- orthorhombic CPb₃ in Pmmn, no. 59: PET-OMat-S (machine-learned potential) enthalpy of formation 0.8 eV atom⁻¹
- orthorhombic GaAlS₃ in Pnma, no. 62: PBEsol enthalpy of formation -0.9 eV atom⁻¹
- cubic Cu₄PdO₈ in F4̄3m, no. 216: WC (remark: doubtful: it includes the strain energy of another functional's geometry) enthalpy of formation -0.2 eV atom⁻¹
- orthorhombic HfPdAu₂ in Pmmn, no. 59: r²SCAN+rVV10 enthalpy of formation -0.7 eV atom⁻¹